SiO2 glass, reaction Si-O + HCl → Si-Cl + H-O of one molecule with one Si-O bond, at one 1.62 Å bond picked as typical, with the attacked Si bonded to 4 O, and the leaving O to 2 Si at an angle of 142° to the bond, at the transition state; r2SCAN+rVV10 (remark: a learned potential made the glass); imaginary frequency (rest of the glass fixed): 31 cm⁻¹; distance between the attacked Si and the leaving O: 1.91 angstrom; r(Si_attacked–Cl_molecule): 2.39 angstrom; distance between the Cl of the molecule and the transferred H: 1.82 angstrom; d(O_leaving–H_transferred): 1.03 angstrom
OH-terminated amorphous Al2O3 (7.2 OH nm⁻²), surface O atom (bonded to 2 Al, and to Hf of the adsorbate; 1.3 Å below the adsorbate-free surface's top heavy atom) beside the adsorbed product of the step O-H* + HfCl4 → O-HfCl3* + HCl, coverage 0.90 per nm²; PBEsol ΔSCF on r2SCAN+rVV10 geometries (remark: its lab check passed, but had no case like this; one small patch, and a learned potential made the glass; the surface is metastable, as it has a lower form; the product may have lower forms); O 1s XPS peak position on a binding-energy scale zeroed at the adsorbate-free surface's vacuum level and calibrated with one measured line: 535.63 eV; XPS chemical shift of O 1s from the substrate component: -0.41 eV
Ru (0001), bare, reaction RuO4 → RuO3* + O* at a full inhibitor layer of butylamine (bound by BuNH2 → C4H10N* + ½ H2; 2.5 per nm²), 1.57 nm² cell; r2SCAN+rVV10 (remark: not checked against measurements; from a constrained structure, not a true saddle); transition-state level, with the zero of energy at the separated reactants: -4.89 eV; activation barrier from the adsorbed state: 0.42 eV; ΔETS, inhibited minus uninhibited surface, each at its best site: 0.37 eV
Al(Me-amd) adsorbed on Al-terminated RuAl(100), Me-amd: N,N'-dimethylacetamidinate; rev-vdW-DF2 (remark: this method missed its lab check); formation energy relative to Al(s), CH4(g), NH3(g) and H2(g): 3.00 eV
Al(CH3)3Cl* → Al(CH3)3* + Cl* on Rh(111); harmonic transition-state theory on optB88-vdW//rev-vdW-DF2 (remark: the same calculation in rev-vdW-DF2 missed its lab check on barriers; an earlier saddle may be higher; the saddle is mainly another motion than the bond's breaking; further bonds break past the saddle); common logarithm of the rate constant of the back reaction in s⁻¹ per site, at 300 °C and unit coverages: 0.6
rock-salt MgO with 1 Be for Mg in 16 formula units, (111) film clamped to the lattice of NbN, space group Cm, pseudocubic axes a ≤ b ≤ c, single domain at 0 K and fixed strain; r2SCAN+rVV10 with PBEsol's Born charges and ε∞ (remark: not checked against measurements; r2SCAN+rVV10 misses the rise in permittivity seen in real (Be,Mg)O films); secant permittivity along the film normal between ±1 MV/cm: 12.3; induced OOP polarization at a bias field of 1 MV/cm: 1.00 μC/cm²; energy-storage density W at 1 MV/cm normal to the film: 0.50 J/cm³
the reactant complex of the gas-phase reaction HfCl4 + B(OH)(OSiH3)2 → Hf(OB(OSiH3)2)Cl3 + HCl, singlet; second reactant: a molecular model of boron's hydroxyl; surface modeled: silica; ωB97X-D3(BJ); d(Hf–Cl) for the bond broken by the reaction: 2.36 angstrom; Mayer bond order of the Hf–Cl bond broken in the reaction: 1.03; d(H–O) for the bond broken by the reaction: 0.97 angstrom; Mayer bond order of the H–O bond broken in the reaction: 0.86; Hf-O internuclear distance for the bond formed in going from reactants to products: 2.32 angstrom; Mayer bond order for the hafnium–oxygen bond established in the course of the reaction: 0.30
NiSi(010) (clean surface, Pnma indexing, b = shortest axis), C atom (bonded to O and Co, and to Ni of the surface) of intact adsorbed CoCp(CO)2, coverage 0.89 per nm²; PBEsol ΔSCF on r2SCAN+rVV10 geometries (remark: not checked against measurements; the thin slab distorts; the surface is metastable, as it has a lower form; partly dissociated, with a bond stretched by over 18%; a bond of the surface opens); C 1s core-electron binding energy shift (ΔCEBE) relative to C bonded to O and Co in the free CpCo(CO)2 molecule, corrected by adding the adsorbate-free surface's work function: -2.19 eV
HfO2(-111) (monoclinic, fluorinated surface, 18.3 F/nm²), ligand transfer F* + Al(CH3)3 → CH3* + AlF(CH3)2, which hands CH3 to a top Hf atom (originally bonded to 5 F and 3 O), 1.31 nm² cell; transition-state theory on rev-vdW-DF2//r2SCAN+rVV10 (remark: r2SCAN+rVV10 missed its lab check on barriers; a higher saddle may lie on the way; the products lie above the transition state; the starting site has a lower form; the surface is metastable, as it has a lower form); log10(rate/s⁻¹) per free site, from the gas at 1 Torr and 150 °C: 1.2; log10(rate/s⁻¹) per free site, from the gas at 1 Torr and 250 °C: 0.8; log10(rate/s⁻¹) per free site, from the gas at 1 Torr and 350 °C: 0.6; log10(k/s⁻¹) from the adsorbed state at 150 °C: 7.1; log10(k/s⁻¹) from the adsorbed state at 250 °C: 8.0; log10(k/s⁻¹) from the adsorbed state at 350 °C: 8.5
gaseous SnMe3(OH), name: hydroxotrimethyltin; PBE0-D3(BJ)//ωB97X-D3(BJ) (remark: not checked against measurements); vertical ionization potential: 9.33 eV; adiabatic ionisation energy: 8.69 eV
otherwise bare Si(001)-2×1 surface with a full top layer of Ge atoms, reaction Te (adatom) + Ge (top layer) → Te (top layer) + Ge (adatom) (an adatom's exchange into the top layer), 2.36 nm² cell; transition-state theory on rev-vdW-DF2//r2SCAN+rVV10 (remark: not checked against measurements; its electronic state is in doubt); log10 k (k in s⁻¹) at 400 °C: 7.3; log10 k (k in s⁻¹) at 600 °C: 8.6; log10 k (k in s⁻¹) at 800 °C: 9.4; log10 k (k in s⁻¹) at 1000 °C: 9.9
InGaZnO4 in the amorphous phase, Ga atom (bonded to 4 O; 3.04 Å from the defect) at interstitial H (charge +1; as a hydroxyl; nearest metals Ga at 2.5 Å, Zn at 2.5 Å, Zn at 2.5 Å, Zn at 2.6 Å and Ga at 3.0 Å); HSE06 on r2SCAN geometries (remark: such values missed their lab check; a learned potential made the glass); NQCC C_Q for Ga-71: 21.2 MHz
gas-phase reaction between SiHCl3 and CH3 yielding SiHCl2 and CH3Cl by abstraction; ωB97X-D3(BJ); ΔS‡(298 K, 1 bar) relative to separated reactants on the doublet surface: -111.5 J/(mol K); change in zero-point energy on going from the free reactants to the doublet transition state: 10.9 kJ/mol
amorphous InGaZnO_x (In/Ga/Zn molar ratio 2/1/2), O atom (neighbours Zn at 1.88 Å (which has 3 O), Zn at 1.94 Å (4 O), In at 2.03 Å (6 O); 3.02 Å from the defect) at an O vacancy (charge 0; the missing O was bonded to 1 In and 3 Zn; nearest metals Zn at 1.5 Å, Zn at 1.6 Å, In at 2.0 Å, Zn at 3.1 Å and Ga at 3.6 Å); r2SCAN with half a core hole (remark: such values missed their lab check; a learned potential made the glass); oxygen K-edge absorption threshold shift ΔE relative to the same atom in the absence of the defect: -0.39 eV; shift in the center of gravity of the O K-edge absorption relative to the same atom without the defect: 0.02 eV
amorphous Ta2O5 surface with an OH density of 4.7 nm⁻², reaction [C4H9S]* + MoO2Cl2 → Cl* + [C4H9S]MoO2Cl at a full inhibitor layer of butanethiol (bound by BuSH + OH* → C4H9S* + H2O; 3.1 per nm²), less one molecule per cell,, 1.27 nm² cell, gas at 10 Pa; transition-state theory on rev-vdW-DF2//r2SCAN+rVV10 (remark: not checked against measurements; one patch of a glass that a learned potential made; the slab has a lower form; with estimated vibrations); log10(net TOF / s⁻¹) at 250 °C, without competing reactions: 2.8; log10(net TOF / s⁻¹) at 400 °C, without competing reactions: 2.0; log10(net TOF / s⁻¹) at 550 °C, without competing reactions: 1.5
moly disilicide (MoSi2) [I4/mmm, No. 139], suspended (110)-oriented film, 1.13 nm in thickness,, 5 atomic layers, 300 K, current along [1-10]; PBEsol + non-self-consistent spin-orbit coupling on rescaled r2SCAN geometries (remark: not checked against measurements); width-normalized ballistic conductance at ΔEF = -0.2 eV: 4.46 G₀/nm; width-normalized ballistic conductance at ΔEF = -0.1 eV: 4.84 G₀/nm; width-normalized ballistic conductance at ΔEF = +0.1 eV: 7.40 G₀/nm; width-normalized ballistic conductance at ΔEF = +0.2 eV: 8.52 G₀/nm
non-crystalline In-Ga oxide of metal composition In:Ga = 1:2, O atom (bonded to 1 In and 2 Ga; 3.69 Å from the defect) at an O vacancy holding two H (charge 0; as two H on metals; the missing O was bonded to 4 Ga; nearest metals Ga at 1.6 Å, Ga at 2.1 Å, Ga at 2.3 Å, Ga at 2.3 Å and Ga at 3.2 Å); LAK on r2SCAN geometries (remark: such values missed their lab check; a learned potential made the glass); NQCC C_Q for ¹⁷O: 4.49 MHz
elementary step SiHN(C(CH3)(NCH3))(CH3)* → SiH* + Me-amd* on the (111) surface of iridium, Me-amd: N,N'-dimethylacetamidinate; rev-vdW-DF2 (remark: not checked against measurements); energy change of the surface reaction, each species adsorbed on its own: -0.28 eV
orthorhombic germanium(II) selenide, P substituting for Se (P(Se)); r2SCAN+rVV10; phosphorus Bader net charge at a total defect charge of -1: -0.81 e
wurtzite aluminium nitride [P63mc, No. 186], H–vacancy complex (H(i)–v(N)), charge +1, spin 1/2, about C1 symmetry, nucleus: Al with 3 N at 1.85 to 1.89 Å, with the most spin; DFT-HSE06 (remark: this charge is never the stable one; the isotropic part lacks core polarization); ²⁷Al Fermi contact coupling A_iso: 240 MHz; ²⁷Al anisotropic hyperfine constant b (A∥ = a + 2b): 22.7 MHz
gaseous Sc(C5Me5)2(allyl), from the crystal with space group I-4, 4 formula units per primitive cell, hypothetical packing copied from the Lu analogue; rev-vdW-DF2; permanent dipole moment: 1.53 D; mean distance between bonded scandium and carbon atoms: 2.518 angstrom
gaseous RuH4, name: ruthenium tetrahydride; binary-encounter-Bethe (BEB) theory on Hartree-Fock orbitals with an ωB97M-V threshold (remark: not checked against measurements; Hartree-Fock's electronic state may differ from DFT's); peak electron-impact total ionization cross section (TICS): 8.57 Å²; position of the maximum in the electron ionisation cross-section: 68 eV
CH2CHCH adsorbed on Mo(110) precovered with 9.1 O per nm², 1.75 nm² cell; rev-vdW-DF2 (remark: this method missed its lab check on clean surfaces; the clean surface's cell may differ in width); E_ads − E_ads(clean surface), positive if weaker: 1.07 eV
Ge2Si≡Si• center near the interface of HfO2/SiO2 with Si0.75Ge0.25(001) coherently strained to Si, 0.6 Å into the Si0.75Ge0.25 from interface 4, the lower (001) face of Si0.75Ge0.25 against SiO2, total charge 0, reaction: Si-H + NH3 → Si-NH2 + H2; r2SCAN+rVV10 (remark: one path at one site in one model; the bonds that change differ from those named; an end point may not be fully relaxed; more than one step, with one saddle converged; not checked against measurements); TS energy vs. isolated neutral passivated site + NH3(g): 1.32 eV